{"formula": "MgK2GeSeS3", "sg": "Cm", "xc": "r²SCAN+rVV10", "ΔE_mix vs. I-42m K2MgGeSe4 and I-42m K2MgGeS4 [meV atom⁻¹]": 4.401}